First-principles data

- (100)-oriented δ-ZnCl₂ surface, ligand transfer Cl* + HCOOH → HCOO* + HCl, which hands HCOO to a top Zn atom (originally bonded to 4 Cl), lateral cell area of 1.82 nm²: rev-vdW-DF2//r2SCAN+rVV10 (remark: not checked against measurements) pre-reaction adsorption energy, negative for a bound state -0.37 eV, reaction energy ΔE = E(separated products) − E(separated reactants) 0.26 eV, reaction energy from the separated reactants to the adsorbed products, before desorption 0.02 eV, energy to desorb the gaseous product 0.25 eV
- the gas-phase ion-pair formation e⁻ + Si(OMe)4 → Si(OMe)3⁺ + OCH3⁻ + e⁻: PBE0-D3(BJ)//ωB97X-D3(BJ) (remark: not checked against measurements) thermochemical threshold at 0 K 9.81 eV
- In-Ga-Zn oxide (amorphous, 3:1:2 metal atomic ratio), In atom (neighbours O at 2.11, 2.13, 2.30, 2.32 and 2.33 Å; H at 1.82 Å; nearest metal Zn at 3.03 Å; 1.82 Å from the defect) at an O vacancy holding two H (charge 0; as two H on metals; the missing O was bonded to 4 In; nearest metals In at 1.9 Å, In at 2.2 Å, In at 2.4 Å, In at 2.4 Å and Ga at 3.4 Å): HSE06 ΔSCF on r2SCAN geometries (remark: not checked against measurements; a learned potential made the glass) In 3d binding energy relative to the average for indium in the defect-free film 0.22 eV
- dissociation of adsorbed CH₃O into adsorbed CH₃ and adsorbed O on the Ru/Si-terminated (110) surface of CsCl-type RuSi: harmonic transition-state theory on r2SCAN+rVV10//rev-vdW-DF2 (remark: the same calculation in rev-vdW-DF2 missed its lab check on barriers; the program warned about an electronic state) log10(k_f/s⁻¹) at 200 °C -0.6, log10(k_f/s⁻¹) at 300 °C 1.8, log10(k_f/s⁻¹) at 400 °C 3.6, log10 of the reverse rate coefficient in s⁻¹ per surface site at 300 °C, for unit coverages of the reacting species -1.7
- SiMe3Cl adsorbed on bare monoclinic HfO2(001), not dissociated, surface concentration 0.95E14 cm-2: rev-vdW-DF2//r2SCAN+rVV10 (remark: not checked against measurements; the surface is metastable, as it has a lower form; at best metastable, as a reacted form is lower in r2SCAN+rVV10; a bond of the surface opens) adsorption energy (negative if bound) -1.12 eV
- CH₃CHCH₂(a) → CH₃CHCH(a) + H(a) on the Al-terminated (110) face of Al₃Ti: rev-vdW-DF2 (remark: not checked against measurements) ΔE_rxn (species adsorbed separately) 0.07 eV
- RhCl₃(ad) + SiCl₃(ad) → RhCl₂(ad) + SiCl₄(ad) on RhSi(011) (MnP prototype, Si termination, b < a < c): harmonic transition-state theory on r2SCAN+rVV10//rev-vdW-DF2 (remark: the same calculation in rev-vdW-DF2 missed its lab check on barriers; further bonds break past the saddle) log10 of the forward rate constant in s⁻¹ at 200 °C, per site at unit coverages -0.2, log10 of the forward rate constant in s⁻¹ at 300 °C, per site at unit coverages 2.1, log10 of the forward rate constant in s⁻¹ at 400 °C, per site at unit coverages 3.8, log10 of the reverse rate coefficient in s⁻¹ per surface site at 300 °C, for unit coverages of the reacting species 6.7
- C54 TiSi2 (Fddd), Sn migration by the vacancy mechanism, path: the lowest for long-range travel along one line, on Ti's site, paired with a vacancy of Ti: DFT-PBEsol (remark: a rival form or path lies close; not checked against measurements) diffusion barrier at -1.5% volume change under isotropic (hydrostatic) strain 4.231 eV, diffusion barrier at +1.5% volume change under isotropic (hydrostatic) strain 3.985 eV, E_m at -2% biaxial (001) in-plane strain 4.369 eV, E_m at +2% biaxial (001) in-plane strain 3.750 eV, migration energy at -1% strain under uniaxial stress along [100] 4.166 eV, migration energy at +1% strain under uniaxial stress along [100] 4.031 eV
- hydroxylated MgO(111) with 13.1 μ-OH per nm², reaction O-H* + MoO2Cl2 → O-MoO2Cl* + HCl (first ligand exchange), 0.91 nm² slab cell: RPBE//r2SCAN+rVV10 (remark: r2SCAN+rVV10 missed its lab check on barriers) E_a from the adsorbed state 0.39 eV, relative energy of the transition state (zero = separated reactants) 0.25 eV, E_a,rev (from an intermediate) 0.68 eV, overall kinetic barrier for reaction and desorption (largest cumulative climb between any state and a later one) 0.39 eV
- AlN(10-10), with one NH2 on each top Al and one H on each top N, after adsorbing 8.6 HCl per nm², lateral cell area of 0.93 nm²: r2SCAN+rVV10 number of back bonds broken in the simulation cell 0.0
- gaseous NF3, name: nitrogen trifluoride: ωB97M-V without VV10//ωB97X-D3(BJ) μ 0.21 D, electronic contribution to the mean static polarizability 2.77 Å³
- clean Si(001)-2×1, gain peak (mostly the symmetric Si-H stretch of SiH2 bonded to C and Si) in the infrared difference spectrum (after less before, reacting groups only, field normal to the surface, 20 cm-1 line width) of the step Si2H6(g) → Si2H5* + H* (at the two atoms of one dimer (bare Si and bare C)), 2.4 nm² cell: r2SCAN+rVV10 (remark: the product may have lower forms) harmonic vibrational frequency 2172 cm-1